First-principles data

Task: estimate the HSE06 ΔSCF on r²SCAN geometries result for a substitutional As impurity at the Te site next to an interstitial H atom in cadmium telluride (CdTe) (charge 0, atom: Te with 4 Cd at 2.78 to 2.86 Å, 3.8 Å from the defect) (remark: such values missed their lab check, which had only other elements).
Answer: EB(Te 3d) − EB(Te 3d, perfect crystal) 0.14 eV

Task: estimate the r²SCAN ΔSCF result for Te on As's site next to a vacancy of In in CuAu-I ordered InGaAs2 in P-4m2 (In and Ga in alternate (001) planes (the real alloy is mostly random), charge -2, atom: Te with 2 Ga at 2.68 Å and 1 In at 2.81 Å, part of the defect) (remark: such values missed their lab check, which had only other elements; one k-point can split like atoms by about 0.3 eV).
Answer: Te 3d core-level shift with respect to Te_As in the +1 charge state -0.99 eV, Te 3d initial-state CLS vs. Te_As (q = +1) -1.01 eV and final-state component of the Te 3d CLS (vs. Te_As with q = +1) 0.02 eV

Q: What does r²SCAN ΔSCF give for a substitutional Te impurity at the As site next to an interstitial H atom in gallium arsenide (GaAs) (charge 0, atom: Te with 4 Ga at 2.64 to 3.20 Å, part of the defect) (remark: such values missed their lab check, which had only other elements; one k-point can split like atoms by about 0.3 eV)?
A: The Te 3d core-level shift with respect to Te_As in the +1 charge state is -0.65 eV, the Te 3d initial-state CLS vs. Te_As (q = +1) is -0.67 eV and the final-state component of the Te 3d CLS (vs. Te_As with q = +1) is 0.02 eV.